First-principles data

With PET-OMAD-S (machine-learned potential), we obtain for monoclinic Hf₃CN₂ in P2₁/m, no. 11 (biaxial ε∥ = -2%, (001) plane) a strain energy per atom of 14.33 meV per atom and a mean in-plane stress (negative in compression) of -9.895 GPa.

With PET-MAD-S 1.6 (machine-learned potential), we obtain for rhombohedral SnGe₃ in R3m, no. 160 (biaxial ε∥ = -1%, (112̄0) plane) a strain energy per atom of 1.572 meV per atom and a mean in-plane stress (negative in compression) of -1.007 GPa.

Calculations on 27R-SiC in R3m (+1% biaxial strain in the (0001) plane) with Tersoff (force field) yield a strain energy per atom of 3.565 meV per atom and a mean in-plane stress (negative in compression) of 5.740 GPa.

With DFT (PBEsol), we obtain for a nanosheet of Ge₂SSe (+1% in-plane biaxial strain) a strain energy per atom of 1.255 meV per atom and an average in-plane stress σ2D (+ tensile, − compressive) of 0.658 N/m.

Calculations on orthorhombic Ti₃TaSi₄ in Pmmm, no. 47 (under uniaxial strain of -1.6% in the [100] direction) with PET-OMAD-S (machine-learned potential) yield a strain energy per atom of 1.292 meV per atom and a σ (uniaxial, tension positive) of -1.791 GPa.

With PET-OMat-S (machine-learned potential), we obtain for hexagonal TaP in P6̄m2, no. 187 (biaxial ε∥ = +1.2%, (0001) plane) a strain energy per atom of 4.573 meV per atom and a mean in-plane stress (negative in compression) of 3.766 GPa.

Calculations on wurtzite AlN (biaxial ε∥ = +2.4%, (0001) plane) with DFT (PBEsol) yield a strain energy per atom of 15.90 meV per atom and a mean in-plane stress (negative in compression) of 9.754 GPa.

Calculations on monoclinic Ti₂WNbO₈ in Cm, no. 8 (under biaxial strain of +1% in the (001) plane, other dimensions fixed) with CHGNet 0.3.0 (machine-learned potential) yield a strain energy per atom of 2.370 meV per atom and a mean in-plane stress (negative in compression) of 2.653 GPa.

Calculations on orthorhombic SiO₂ in Ima2, no. 46 (biaxial ε∥ = +2%, (001) plane) with DFT (PBEsol) yield a strain energy per atom of 4.486 meV per atom and a mean in-plane stress (negative in compression) of 2.384 GPa.

Calculations on trigonal GaInNAs in P3m1, no. 156 (under biaxial strain of +1% in the (112̄0) plane, other dimensions fixed) with MACE-MPA-0 (machine-learned potential) yield a strain energy per atom of 1.925 meV per atom and a mean in-plane stress (negative in compression) of 1.550 GPa.

With Stillinger-Weber (force field), we obtain for orthorhombic ZnCd₂S₂Se in Imm2, no. 44 (biaxial ε∥ = -0.8%, (010) plane) a strain energy per atom of 1.383 meV per atom and a mean in-plane stress (negative in compression) of -1.133 GPa.

With DFT (PBE), we obtain for cubic Si₃C₅ in P4̄3m, no. 215 (biaxial ε∥ = -0.75%, (001) plane) a strain energy per atom of 1.729 meV per atom and a mean in-plane stress (negative in compression) of -3.931 GPa.

Calculations on monoclinic AlGaInP₃ in Cm, no. 8 (-4.5% [010] uniaxial strain, lateral dimensions fixed) with SevenNet-0 (machine-learned potential) yield a strain energy per atom of 16.99 meV per atom and a σ (uniaxial, tension positive) of -5.480 GPa.

Calculations on orthorhombic Au₂BrI in Amm2, no. 38 (biaxial ε∥ = +2%, (010) plane) with PBE+D3 (remark: doubtful: it includes the strain energy of another functional's geometry) yield a strain energy per atom of 6.782 meV per atom.

Calculations on Ga3Al2As4Sb in R3m (+0.8% biaxial strain in the (0001) plane) with DFT (PBEsol) yield a strain energy per atom of 1.277 meV per atom and a mean in-plane stress (negative in compression) of 1.119 GPa.

Calculations on trigonal NiCoRuSi₆ in P3m1, no. 156 (biaxial ε∥ = +1%, (0001) plane) with PET-OMat-S (machine-learned potential) yield a strain energy per atom of 1.350 meV per atom and a mean in-plane stress (negative in compression) of 1.656 GPa.